| crystal | system | functional | remark | result |
|---|---|---|---|---|
| chlorinated α-Al$_2$O$_3$(0001) bearing 5.1 nm⁻² terminal Cl and 5.1 nm⁻² bridging OH | reaction O-H* + ZrCl4 → O-ZrCl3* + HCl (first ligand exchange), simulation cell of area 1.37 nm² | r²SCAN+rVV10 | this method missed its lab check on barriers; includes a rearrangement after desorption | overall energy barrier including desorption (largest rise from any state to a subsequent one) 1.97 eV |
| (2×1) phase of Cl-capped Si(001) | reaction P(SiH3)3(g) + Cl* → P(SiH3)2* + SiH3Cl(g) (exchange with a surface group; the two bonds swap partners) at a surface Si atom, simulation cell of area 2.36 nm² | rev-vdW-DF2//r²SCAN+rVV10 | not checked against measurements; includes a rearrangement after desorption | overall energy barrier including desorption (largest rise from any state to a subsequent one) 1.18 eV |
| bulkward diffusion of C at Co(0001) (ferromagnetic) | C areal density 2.1 nm⁻², from the energetically preferred site in the top 2.15 Å to that 2.15–4.3 Å below the surface | rev-vdW-DF2 | this method missed its lab check; a lower route may have been missed | overall energy barrier without zero-point correction 1.81 eV; ZPE(TS) − ZPE(IS) -0.02 eV; pre-exponential factor at 300 °C 8e+12 s⁻¹ |
| out-diffusion of F toward the Ru/Si-terminated RuSi(110) surface (CsCl type) | 1.4 F/nm², subsurface (≤ 2.15 Å deep) → surface, most stable site of each | BEEF-vdW on rescaled rev-vdW-DF2 geometries | not checked against measurements; the shallow and deep sites lie at nearly one depth; a host atom moved far off its site; metastable, as a structure with a displaced host atom lies lower; the saddle leads to a state with a displaced host atom | overall energy barrier without zero-point correction 0.04 eV |